Computed values

Q: What does r2SCAN give for Li2HfO3 (C2/c)?
A: The rigidity modulus is 69.4 GPa and the E-modulus is 173 GPa.

Q: What does r2SCAN give for Sr3AsCl3 (Pm-3m)?
A: The rigidity modulus is 23 GPa and the E-modulus is 56 GPa.

Task: estimate the r²SCAN+rVV10 result for PtSbI (F-43m).
Answer: rigidity modulus 12 GPa and E-modulus 32 GPa

Task: estimate the r²SCAN+rVV10 result for Ge-fresnoite (Ba2TiGe2O8) (P4bm).
Answer: rigidity modulus 19 GPa and E-modulus 53 GPa

Q: What does r2SCAN give for BaCuCrS3 (Cmcm)?
A: The rigidity modulus is 40 GPa and the E-modulus is 100 GPa.

Q: What does r²SCAN+rVV10 give for Ag3Au2In5Se10 (P1)?
A: The rigidity modulus is 11 GPa and the E-modulus is 31 GPa.

Q: What does r2SCAN give for EuFe2As2 (I4/mmm)?
A: The rigidity modulus is 33.8 GPa and the E-modulus is 86 GPa.

Q: What does r²SCAN+rVV10 give for Cs2TiF6 (P-3m1)?
A: The rigidity modulus is 15 GPa and the E-modulus is 38 GPa.

Q: What does r2SCAN give for TiW2O6 (P4_2/mnm)?
A: The rigidity modulus is 124 GPa and the E-modulus is 325 GPa.

Task: estimate the r2SCAN result for Hf3Cd (R3m).
Answer: rigidity modulus 57 GPa and E-modulus 144 GPa

Q: What does r2SCAN give for LaIrSi (P2_13)?
A: The rigidity modulus is 23 GPa and the E-modulus is 66 GPa.

Task: estimate the PBE result for NdSF (P4/nmm).
Answer: rigidity modulus 48 GPa and E-modulus 125 GPa

Q: What does r2SCAN give for BaSr2Ti2O7 (I4/mmm)?
A: The rigidity modulus is 90 GPa and the E-modulus is 226 GPa.

Q: What does r2SCAN give for Pt2RhGa (I4/mmm) (non-spin-polarized)?
A: The rigidity modulus is 34 GPa and the E-modulus is 96 GPa.

Q: What does r2SCAN give for K2CuZnTe4 (I-4m2)?
A: The rigidity modulus is 9 GPa and the E-modulus is 24 GPa.

Q: What does r²SCAN+rVV10 give for Rb2SeCl6 (Fm-3m)?
A: The rigidity modulus is 11 GPa and the E-modulus is 27 GPa.

Q: What does r2SCAN give for HfCoSn (P-62m) (non-spin-polarized)?
A: The rigidity modulus is 76 GPa and the E-modulus is 196 GPa.

Q: What does r²SCAN+rVV10 give for Bi2AcO4Cl (P4/mmm)?
A: The rigidity modulus is 29 GPa and the E-modulus is 78 GPa.

Q: What does r2SCAN give for CaZnPb (P63/mmc)?
A: The rigidity modulus is 29 GPa and the E-modulus is 70 GPa.

Q: What does PBE give for GdMgAg (P-62m)?
A: The rigidity modulus is 17 GPa and the E-modulus is 46 GPa.

Q: What does PBE give for Ba2CaWO6 (Fm-3m)?
A: The rigidity modulus is 61 GPa and the E-modulus is 156 GPa.

Task: estimate the r2SCAN result for YRuSi (P4/nmm) (non-spin-polarized).
Answer: rigidity modulus 65 GPa and E-modulus 163 GPa

Q: What does r2SCAN give for YZnGe (P63/mmc)?
A: The rigidity modulus is 64 GPa and the E-modulus is 154 GPa.

Task: estimate the r2SCAN result for LuPt4Al (I4/mmm).
Answer: rigidity modulus 83 GPa and E-modulus 220 GPa